Simulation summary

compound; system; theory; remark; spectral weight of the band crossing EF after unfolding [%]; site-projected band weight on H (Fermi surface) [%]; pre-doping band weight on the replaced atom at EF [%]
α-phase Ga2O3 (space group R-3c) with 2.08% of the O atoms replaced by H (1.3×10²¹ cm⁻³); periodic charge-neutral doping, pristine r2SCAN lattice constants, SOC not included; TASK on r²SCAN geometries; not checked against measurements; 52; 0.8; 1.0